Au (No. 225), freestanding 0.95 nm thick membrane with (111) surface orientation, made, 4 monolayers; PBEsol + non-self-consistent spin-orbit coupling on rescaled r²SCAN geometries; density of states at the Fermi level: 0.320 states/(eV atom)
gas-phase reaction BEt → B + Et; a collision-limit estimate on ωB97M-V//PBE0-D3(BJ) (remark: not checked against measurements); log10(k∞,max/s⁻¹) at 200 °C: -24.2; log10(k∞,max/s⁻¹) at 300 °C: -17.0; log10(k∞,max/s⁻¹) at 400 °C: -11.9
Pca21-phase ZrO$_2$ doped with 3.12% Gd and 3.12% Ga (cation-site basis) and containing 1.56% compensating O vacancies (O-site basis), zero stress, one Zr$_{30}$GdGaO$_{63}$ special quasirandom structure (SQS); r²SCAN+rVV10 (remark: not checked against measurements); B$_H$: 206 GPa; polycrystalline shear modulus in the Hill approximation: 95 GPa
V_O + H near the interface of a-HfO$_2$ on a-InGaZn$_4$O$_7$, distance from interface 1 into the amorphous InGaZn$_4$O$_7$: 0.6 Å; r2SCAN (remark: one site in one model; a nearby site is lower; a lower state of another sort isn't counted; includes a wider rearrangement of the stack; a lower structure may be missing; the passivant doesn't stay bonded at the defect; its depth differs with its charge; not checked against measurements); binding energy versus interstitial H 5.8 Å into amorphous InGaZn$_4$O$_7$, positive if bound, p-type limit with E$_F$ at the a-InGaZn$_4$O$_7$ VBM: 1.49 eV; E$_{bind}$ (> 0 if bound) relative to interstitial H 5.8 Å into amorphous InGaZn$_4$O$_7$, E$_F$ at CBM (a-InGaZn$_4$O$_7$): 1.49 eV
zinc-blende GaP (F-43m), H on P's site, neutral, H relaxed off the site, like an interstitial beside a vacancy; r2SCAN; H–Ga distance for the 2 nearest Ga atoms among the neighbors of H and of its initial site: 1.84 Å; k$_{stretch}$(H–Ga) for the 2 nearest Ga neighbouring H or its starting site: 0.3 eV/Å²; distance r(H–Ga) to the 3rd–4th nearest Ga (counting atoms neighbouring H or its initial position): 3.03 Å; H–Ga bond-stretching force constant (3rd to 4th closest Ga atoms among the neighbours of H and of its original site): 0.2 eV/Å²
polar o-phase of HfO$_2$ (Pca2₁), (011)-oriented layer strained biaxially by +2%, whole-crystal polarization flip where former spacer layers turn polar and former polar layers turn into spacers; HSE06 on r²SCAN+rVV10 geometries; calculated band gap (at the transition state): 6.61 eV
AbC AcB-stacked antiparallel bilayer ZrSe$_2$, stacking read from the bottom up, capitals denote anions, perpendicular displacement field D/ε0, positive from bottom to top, ions clamped; LDA (remark: not checked against measurements; rough where the gap nearly closes); calculated E$_g$ (E$_{ext}$ = -2 V/nm): 0.032 eV; calculated E$_g$ (E$_{ext}$ = -1 V/nm): 0.063 eV; calculated E$_g$ (E$_{ext}$ = -0.4 V/nm): 0.100 eV; calculated E$_g$ (E$_{ext}$ = 0 V/nm): 0.125 eV; calculated E$_g$ (E$_{ext}$ = 0.4 V/nm): 0.149 eV; calculated E$_g$ (E$_{ext}$ = 1 V/nm): 0.178 eV
aqueous oxidation of the Si-Si bond of Si(SiH3)(OH)2-SiH3 (a cluster model of silicon) by H2O2 with H3O⁺, stepwise oxidation mechanism, with 3 additional explicit waters, etchant as a preformed complex at 1 M; B3LYP-D4/C-PCM (remark: this method missed its lab check); free-energy increase ΔG at 25 °C between the two states identified by ωB97M-V as setting the barrier: 79.3 kJ mol⁻¹
isolated Au atom on 2×1-reconstructed Si(100) with each dimer atom capped by one H; r²SCAN+rVV10 (remark: this method missed its lab check on barriers; a lower route may have been missed; it has partly or wholly broken a bond of the surface); adatom migration barrier for hopping in the second most favourable direction: 1.099 eV
wurtzite AlN with B on 8.33% of the cation sites, with the dopants filling adjacent basal planes in turn, stress-free, Al44B4N48 cell, single domain; LDA (remark: the same calculation in r2SCAN+rVV10 missed its lab check); piezoelectric strain constant d$_{33}$: 5.8 pm/V; piezoelectric strain constant d$_{31}$: -2.4 pm/V; piezoelectric strain constant d$_{15}$: -2.7 pm/V; effective d33,f of a film clamped by its substrate, along c: 4.31 pm/V
α-cristobalite SiO$_2$(101) at a single-silanol coverage of 4.9 groups/nm², etch step (*O)3Hf(OH) + HF(g) → (*O)3HfF + H2O(g) (HF replacing OH; Hf in place of the reacting Si atom), A$_{cell}$ = 1.63 nm²; HSE06-D3(BJ)//r²SCAN+rVV10 (remark: not checked against measurements); reaction energy from separated reactants to separated products: -0.48 eV; energy of the adsorbed products relative to the separated reactants: -1.17 eV; desorption energy of the gas-phase product: 0.69 eV
Pb1 Sr1 (No. 63), r²SCAN meta-GGA geometry, axes labelled b, a, c from longest to shortest; HSE06; ballistic conductance per unit area across the (111) plane: 0.221 ×10¹⁵ S/m²
bare α-Al2O3(0001), ordered monolayer of the thiol C2H6S (R-SH → RS* + H*, R = ethyl, H* on a surface anion), 3.41 molecules per nm², 2 per cell; BEEF-vdW on rev-vdW-DF2 geometries (remark: not checked against measurements); energy of reaction per attached molecule starting from the unfunctionalised substrate and the gas (negative if downhill): -1.36 eV
amorphous In-Ga oxide (In:Ga = 1:1), O atom (bonded to 3 In and 1 Ga; 3.30 Å from the defect) at interstitial H (charge +1; as a hydroxyl; nearest metals Ga at 2.3 Å, Ga at 2.3 Å, Ga at 2.5 Å, Ga at 2.9 Å and In at 3.2 Å); r2SCAN (remark: such values missed their lab check; a learned potential made the glass); ¹⁷O C_Q: -3.70 MHz; electric field gradient asymmetry parameter: 0.19
amorphous In-Ga-Zn oxide (In:Ga:Zn = 2:1:3), Zn atom (neighbours O at 1.93, 1.93, 1.97 and 2.00 Å; nearest metal Zn at 2.82 Å; 3.79 Å from the defect) at interstitial H (charge +1; as a hydroxyl; nearest metals Zn at 2.3 Å, Zn at 2.4 Å, Ga at 2.5 Å, In at 2.9 Å and In at 2.9 Å); LAK ΔSCF on r²SCAN geometries (remark: not checked against measurements; a learned potential made the glass; without the cell's charged background, about 0.2 eV higher per unit of positive charge); ΔBE(Zn 2p) relative to the Zn mean in the defect-free film: -0.02 eV
β-Si3N4 (P63/m), B on Si's site next to Hf on Si's site, charge 0, C1 but nearly Cs symmetry, local vibrational mode: the highest of 3, mostly of atoms other than the defect's B, in a phonon gap; RPBE at r²SCAN's lattice (remark: its lab check passed, but had no case like this); vibrational frequency in the harmonic approximation: 821 cm⁻¹
Ruddlesden–Popper (RP) compound Sr$_3$Ti$_2$O$_7$, (001) film at +3% biaxial strain, space group Cmc21, the ideal Ruddlesden-Popper cell's axes a ≤ b, single domain at 0 K and fixed strain; PBEsol (remark: the same calculation in r2SCAN+rVV10 missed its lab check; the cell is polar, so this may be a frozen ferroelectric's response); average total (electronic + ionic) dielectric constant: 42.1; static relative permittivity along the film normal: 22.1; zero-frequency relative permittivity along a: 52.1; b-axis static k value: 52.1; total (ionic + electronic) dielectric constant in the c direction: 22.1
the aqueous cleavage of the Si-Cl bond of Si(OSiH3)(OH)2-Cl (a cluster model of SiO2 with leftover Cl) by F⁻, 3 further explicit waters, etchant at 1 mol/L, associative path; PBE0-D3(BJ)/SMD//B3LYP-D4 (remark: this method missed its lab check); Gibbs free energy barrier at 25 °C (largest rise from the reactants or any preceding minimum): 30.6 kJ mol⁻¹; log10 of the Eyring rate constant per bond (s⁻¹) at 25 °C and 1 M etchant: 7.4
gas-phase reaction SiH3N(C(CH3)(NCH(CH3)2))(CH(CH3)2) → CH3CH(CH3)NC(CH3)NC(CH3)CH3 + SiH4; transition-state theory on CCSD(T)//PBE0-D3(BJ) with Lindemann falloff (remark: the same calculation in ωB97M-V missed its lab check on main-group rates); log10 of the rate coefficient in s⁻¹ at 300 °C with N$_2$ as bath gas at 100 Pa: -8.5
gaseous C3F8, name: octafluoropropane; ωB97X-D3(BJ); zero-point energy E$_{ZP}$: 1.148 eV
InGaZnO$_4$ (amorphous, low density, 5.24 g/cm³), In atom (bonded to 5 O; 3.31 Å from the defect) at an O vacancy holding one H (charge +1; as H on metal; the missing O was bonded to 2 Ga and 1 Zn; nearest metals Ga at 1.9 Å, Zn at 2.7 Å, Ga at 3.1 Å, Zn at 3.2 Å and Ga at 3.3 Å); r2SCAN (remark: such values missed their lab check, which had only other elements; a learned potential made the glass); quadrupole coupling constant C_Q of ¹¹⁵In: 341 MHz; electric field gradient asymmetry parameter: 0.70
atomic Mo adsorbed on Mo/N-terminated β-Mo2N(001); rev-vdW-DF2 (remark: this method missed its lab check); ΔE$_f$ (reference: Mo(s)): 2.04 eV
reaction of WF$_6$ with H$_2$O$_2$ to form W(OOH)F$_5$ and HF in the gas phase; r²SCAN-D4//ωB97X-D3(BJ) (remark: the same calculation in ωB97M-V missed its lab check on activation energies); singlet TS enthalpy relative to isolated reactants (T = 298 K): 57.9 kJ mol⁻¹
gaseous SnCl2(SMe2), name: dichloro(dimethyl sulfide)tin; PBE0-D3(BJ)//ωB97X-D3(BJ) (remark: not checked against measurements); IE_v: 8.72 eV; ionization energy (adiabatic): 8.36 eV; adiabatic electron affinity (AEA) with the anion as a loose complex of fragments: 1.06 eV; vertical detachment energy (VDE) of the anion as a loosely bound fragment complex: 2.02 eV
polar dissociation of an isolated VOCl molecule to VO⁺ and Cl⁻ by electron impact; CCSD(T)//ωB97X-D3(BJ) (remark: not checked against measurements; some of this molecule's thresholds have a large triples correction); thermodynamic threshold energy at 0 K: 8.21 eV
baddeleyite-type (P21/c) HfO$_2$ with 12.5% P substitution and 3.12% charge-compensating vacancies, both as a share of cation sites, zero stress, one Hf$_{27}$P$_4$O$_{64}$ special quasirandom structure (SQS); r²SCAN+rVV10; average Bader charge of P: 3.88 e; average Bader charge of Hf: 2.72 e; average Bader charge of O: -1.39 e
the gas-phase dissociative electron attachment e⁻ + MoO2MeCl → Mo(O)MeCl + O⁻; CCSD(T)//ωB97X-D3(BJ) (remark: not checked against measurements; some of this molecule's thresholds have a large triples correction); thermodynamic threshold energy at 0 K: 5.14 eV
the reaction HMe-amd* → Me-amd* + H* on Al/Sc-terminated Al3Sc(111), HMe-amd: N,N'-dimethylacetamidine, Me-amd: N,N'-dimethylacetamidinate; harmonic transition-state theory on optB88-vdW//rev-vdW-DF2 (remark: the same calculation in rev-vdW-DF2 missed its lab check on barriers); log10 of the forward rate constant in s⁻¹ at 200 °C: 7.4; log10 of the forward rate constant in s⁻¹ at 300 °C: 8.6; log10 of the forward rate constant in s⁻¹ at 400 °C: 9.5; log10 of the site-normalized backward rate constant in s⁻¹ at unit coverages, 300 °C: 1.5; common logarithm of the reaction probability per molecule striking the surface from the gas at 300 °C: 0.0
gas-phase reaction Pb(NEt2)2 → Pb(NHEt)(NEt2) + C2H4; transition-state theory on r²SCAN-D4//PBE0-D3(BJ) (remark: not checked against measurements); log10 k$_{uni}$ (s⁻¹) in the high-pressure limit at 200 °C: -11.8; log10 k$_{uni}$ (s⁻¹) in the high-pressure limit at 300 °C: -7.4; log10 k$_{uni}$ (s⁻¹) in the high-pressure limit at 400 °C: -4.3
the reaction WO2* → WO* + O* on W(110); rev-vdW-DF2; W–O distance in the transition state, breaking bond: 2.29 Å; abs(ν$_{imag}$) at the TS, rigid slab: 78 cm⁻¹; q$_{ads}$(TS), net Bader charge: -1.55 e; zero-point energy correction to the forward activation energy: -0.03 eV
gaseous TiCl3(OiPr), name: trichloro(isopropoxo)titanium; ωB97M-V//ωB97X-D3(BJ); Cl 3p weight in the hole orbital created by vertical ionization: 38 %; O 2p weight in the hole orbital created by vertical ionization: 36 %; C 2p weight in the hole orbital created by vertical ionization: 13 %; H 1s weight in the hole orbital created by vertical ionization: 10 %; rms radius of the hole orbital for vertical ionization: 2.3 Å
bare TiN(100) surface, tricarbonyl(1,3-cyclohexadiene)ruthenium adsorbed on a full inhibitor layer of pyridine (bound by pyridine → C5H4N* + ½ H2; 4.5 per nm²), in-plane cell area 1.78 nm²; optB88-vdW//r²SCAN+rVV10 (remark: not checked against measurements; its electronic state is in doubt); ΔE$_{ads}$ for the molecularly adsorbed state (negative = stable): -0.67 eV